{"compound": "TiNiSi2", "space_group": "Pmn21", "method": "BEEF-vdW", "mean atomic volume [Å3/atom]": 13.1}
{"compound": "monoclinic RuNi2Cu3", "space_group": "Pm, monoclinic", "method": "PBEsol", "mean atomic volume [Å3/atom]": 11.4}